DFT results

DFT-LDA run on NbRuCu2 (space group P4/mmm, #123) finished: mean atomic volume = 13.0 Å^3/atom
HSE run on HfZrNi2 (space group Amm2) (remark: doubtful: it includes the strain energy of another functional's geometry) finished: formation enthalpy = -0.46 eV atom⁻¹